Calculated properties

- hydroxylated (101) surface of α-cristobalite SiO2, 4.9 OH nm⁻², all single silanols, reaction O-MoCl4* + H2O2 → O-MoCl3(OOH)* + HCl (co-reactant's ligand exchange; following O-H* + MoCl5 → O-MoCl4* + HCl; the grafted Mo is bonded to one O of the surface), 1.63 nm² surface cell: r2SCAN+rVV10 (remark: the saddle may be that of another motion) lower bound on ν‡ (imaginary mode, absolute value) 260 1/cm